[HSE06 with spin-orbit coupling] Hg2(BF4)F (Imm2, orthorhombic): share of the conduction edge's spins on one axis in HSE06 = 99 %, spin splitting at the conduction edge in HSE06 = 2 meV, band gap with spin-orbit coupling in HSE06 = 4.00 eV, spin splitting at the valence edge in HSE06 = 2 meV, Rashba coefficient of the conduction edge in HSE06 = 0.17 eV Å, overall share of the conduction edge's spins on one axis in HSE06 = 99 %
[HSE06 with spin-orbit coupling] TlGe3TeI5 (P3m1): share of the conduction edge's spins on one axis in HSE06 = 50 %, spin splitting at the conduction edge in HSE06 = 10 meV, band gap with spin-orbit coupling in HSE06 = 0.70 eV, share of the valence edge's spins on one axis in HSE06 = 50 %, spin splitting at the valence edge in HSE06 = 169 meV, Rashba coefficient of the conduction edge in HSE06 = 0.36 eV Å